Computed values

Formula; System; Theory; Remark; Result
gaseous Mo(CO)2(PH3); name: dicarbonyl(phosphine)molybdenum; G0W0@ωB97X-D3(BJ)//ωB97X-D3(BJ); not checked against measurements; "binding energy of occupied level 7 counted down from the HOMO, degenerate levels counted once 13.9 eV; binding energy of occupied level 8 counted down from the HOMO, degenerate levels counted once 14.2 eV; binding energy of occupied level 9 counted down from the HOMO, degenerate levels counted once 14.2 eV; binding energy of occupied level 10 counted down from the HOMO, degenerate levels counted once 14.6 eV; binding energy of occupied level 11 counted down from the HOMO, degenerate levels counted once 17.3 eV; binding energy of occupied level 12 counted down from the HOMO, degenerate levels counted once 21.2 eV"
theta-Al2O3; vacancy-N pair (VO–NO), charge 0, spin 1/2, on the O site with 3 Al at a mean 1.83 Å and the O site with 4 Al at a mean 1.93 Å, about Cs symmetry, nucleus: O with 4 Al at 1.78 to 1.99 Å, 1.78 Å from the atom with the most spin; PBEsol on HSE06 geometries; this charge is never the stable one; "isotropic ¹⁷O hyperfine constant A_iso -20.5 MHz; ¹⁷O anisotropic HFCC A_aniso (A∥ = A_iso + 2A_aniso) -3.54 MHz; ¹⁷O CQ -1.01 MHz; site spin magnetisation (Voronoi-cell integration) 0.022 electrons"